- Ti2V2C3 [R-3m]: r2SCAN density of states within about 0.2 eV of the Fermi energy 0.737 states/eV per atom
- Cu1 Li8 [I4/mmm], under biaxial strain of -1% in the (100) plane: BEEF-vdW density of states within about 0.2 eV of the Fermi energy 0.457 states/eV per atom
- Mn3CuAl4 [Pmmm], +2.4% biaxial strain in the (001) plane, other dimensions held: MS-B86bl density of states within about 0.2 eV of the Fermi energy 0.583 states/eV per atom, spin polarization near EF -47.22 %, largest atomic spin magnetic moment 2.792 μ_B
- C1 Co1 Fe2 La1 [P4/mmm]: PBEsol density of states within about 0.2 eV of the Fermi energy 0.923 states/eV per atom, spin polarization near EF -53.22 %, VRH shear modulus G 71.71 GPa, Hill-averaged Young's modulus 190.4 GPa, elastic tensor component C11 308.0 GPa, elastic tensor component C12 134.7 GPa
- Zr2TiCN2 [P3m1], +1.2% shear strain between [0001] and [1-100]: HSE06 density of states within about 0.2 eV of the Fermi energy 0.241 states/eV per atom
- Ba1 Ca2 Cu2 Si2 [R-3m]: PBEsol density of states within about 0.2 eV of the Fermi energy 0.616 states/eV per atom
- Co1 S2 Sr1 [P4/nmm]: r2SCAN (remark: doubtful: the cells may be in different spin or electronic states, so their differences needn't come from the stated change) density of states within about 0.2 eV of the Fermi energy 0.581 states/eV per atom
- Mo1 Nb1 Ta1 W1 [F-43m], uniaxial strain ∥ [001]: +2.25%, transverse dimensions constant: MS2 density of states within about 0.2 eV of the Fermi energy 0.649 states/eV per atom, ⟨vF⟩ 7.304 10⁵ m/s, strain energy 9.350 meV/atom, uniaxial stress (+ tensile, − compressive) 8.129 GPa
- La3YIn4 [P4/mmm], +4.5% uniaxial strain along [100], other dimensions held: OFR2 density of states within about 0.2 eV of the Fermi energy 0.600 states/eV per atom
- Au1 Mg2 Zr1 [I4/mmm], using the Mg2ZrCu cell parameters: r2SCAN density of states within about 0.2 eV of the Fermi energy 0.588 states/eV per atom
- Cd3 La3 Rh1 Sn2 [P-62m]: BLYP density of states within about 0.2 eV of the Fermi energy 0.477 states/eV per atom
- Pt7Pd [Fm-3m], +2.25% biaxial strain in the (001) plane, other dimensions held: PBEsol density of states within about 0.2 eV of the Fermi energy 1.964 states/eV per atom, strain energy 26.38 meV/atom, average of the two in-plane principal stresses (tension taken as positive) 11.63 GPa
- Al4 Ca2 Li1 Zn3 [P-4m2]: r²SCAN+rVV10 (remark: doubtful) density of states within about 0.2 eV of the Fermi energy 0.366 states/eV per atom
- RhPt2Cu4Ni [I4/mmm], -1% biaxial strain in the (001) plane: HISS+SOC density of states within about 0.2 eV of the Fermi energy 0.569 states/eV per atom, strain energy 1.074 meV/atom, average of the two in-plane principal stresses (tension taken as positive) -1.427 GPa
- Mo1 Se3 Te1 Zr1 [Pm]: rev-vdW-DF2 density of states within about 0.2 eV of the Fermi energy 0.652 states/eV per atom
- Yb1 Zn1 [Pm-3m], using the YbPt cell parameters: r2SCAN (remark: doubtful: the average over energy may be far from the value at the Fermi level itself, and can even change the other way) density of states within about 0.2 eV of the Fermi energy 1.258 states/eV per atom
- C4 Nb1 W2 Zr1 [P2/m]: r2SCAN density of states within about 0.2 eV of the Fermi energy 0.338 states/eV per atom, VRH shear modulus G 212.7 GPa, Hill-averaged Young's modulus 523.7 GPa, Hill-averaged Poisson ratio 0.231, longitudinal sound speed in the polycrystalline material 7.372 km s⁻¹, vt (polycrystal) 4.359 km s⁻¹
- CaMgNiGa2 [P4/mmm], at 1.5 GPa: PBEsol density of states within about 0.2 eV of the Fermi energy 0.498 states/eV per atom
- MoZn2Cu [I4/mmm]: PBEsol density of states within about 0.2 eV of the Fermi energy 0.743 states/eV per atom, ⟨vF⟩ 2.569 10⁵ m/s, spin polarization near EF -36.77 %, largest atomic spin magnetic moment 0.647 μ_B
- B2 PdAl, -1% uniaxial strain parallel to [111]: rev-vdW-DF2 density of states within about 0.2 eV of the Fermi energy 0.316 states/eV per atom, ⟨vF⟩ 10.51 10⁵ m/s, strain energy 1.049 meV/atom, uniaxial stress (+ tensile, − compressive) -2.380 GPa
- Al1 Co3 Mo2 [Cmmm], at 2 GPa: vdW-DF2 density of states within about 0.2 eV of the Fermi energy 0.882 states/eV per atom
- Mn1 Pt3 [P4/mmm]: rSCAN (remark: not the ground state) density of states within about 0.2 eV of the Fermi energy 0.913 states/eV per atom, ⟨vF⟩ 4.368 10⁵ m/s, spin polarization near EF 33.62 %, largest atomic spin magnetic moment 3.977 μ_B; vs experiment: Mn1 Pt3 (Pm-3m): ordered moment = 3.6 μB (for Mn)
- Sc4 Si1 Te3 [Pm-3m]: PBEsol density of states within about 0.2 eV of the Fermi energy 0.448 states/eV per atom, VRH shear modulus G 40.60 GPa, Hill-averaged Young's modulus 103.3 GPa, elastic tensor component C11 185.5 GPa, elastic tensor component C12 20.59 GPa, elastic tensor component C44 24.18 GPa
- Li1 Pt1 [Pmmn], using the PtPd cell parameters: PBEsol density of states within about 0.2 eV of the Fermi energy 0.617 states/eV per atom, ⟨vF⟩ 4.026 10⁵ m/s, VRH shear modulus G 32.36 GPa, Hill-averaged Young's modulus 82.59 GPa, Hill-averaged Poisson ratio 0.276, longitudinal sound speed in the polycrystalline material 3.032 km s⁻¹
- Ti4 W5 [I4/mmm], +2.4% uniaxial strain parallel to [100]: HSE06 density of states within about 0.2 eV of the Fermi energy 0.811 states/eV per atom, strain energy 4.245 meV/atom, uniaxial stress (+ tensile, − compressive) 4.576 GPa
- SrAg4 [I4/mmm], -1.6% biaxial strain in the (100) plane: PBEsol density of states within about 0.2 eV of the Fermi energy 0.357 states/eV per atom, strain energy 1.408 meV/atom, average of the two in-plane principal stresses (tension taken as positive) -0.693 GPa
- As3 Cs1 Mg2 Pb2 [Pmmm]: vdW-DF density of states within about 0.2 eV of the Fermi energy 0.112 states/eV per atom
- Au2 Pb3 [P63/mmc], under biaxial strain of +1% in the (0001) plane: LDA density of states within about 0.2 eV of the Fermi energy 0.509 states/eV per atom
- Hf2PtNiSi4 [Pm], -1.5% biaxial strain in the (001) plane: PBEsol density of states within about 0.2 eV of the Fermi energy 0.269 states/eV per atom, strain energy 4.713 meV/atom, average of the two in-plane principal stresses (tension taken as positive) -3.516 GPa
- BaPdSiGe2 [I4mm], +1.5% biaxial strain in the (001) plane: PBEsol density of states within about 0.2 eV of the Fermi energy 0.383 states/eV per atom, strain energy 3.936 meV/atom, average of the two in-plane principal stresses (tension taken as positive) 2.076 GPa
- BaPdAuGa [R3m]: HSE06 density of states within about 0.2 eV of the Fermi energy 0.427 states/eV per atom, ⟨vF⟩ 7.171 10⁵ m/s, VRH shear modulus G 19.75 GPa, Hill-averaged Young's modulus 52.97 GPa, elastic tensor component C11 99.06 GPa, elastic tensor component C12 52.82 GPa
- Au1 Bi1 Sn1 [I4mm]: HSE06 density of states within about 0.2 eV of the Fermi energy 0.364 states/eV per atom, ⟨vF⟩ 9.277 10⁵ m/s